First-principles data

[transition-state theory on r2SCAN+rVV10] LaAlO3 glass, reaction Al-O + H2 → Al-H + H-O of one molecule with one Al-O bond, at one 1.76 Å bond of the attacked AlO4 unit, selected for low transition-state energy, the leaving O bound to 1 Al and 3 La at 84°, 123° and 131° from the bond (remark: not checked against measurements; a learned potential made the glass; other bonds change too; the search is unsure in glasses with a metal; the attacked bond doesn't fully break; a higher saddle may lie on the way; no tunnelling or back reaction): log10 of the number of reactions per bond per second at 400 °C when equilibrated with the gas at 1 bar = -1.2, log10 of the number of reactions per bond per second at 900 °C when equilibrated with the gas at 1 bar = 2.1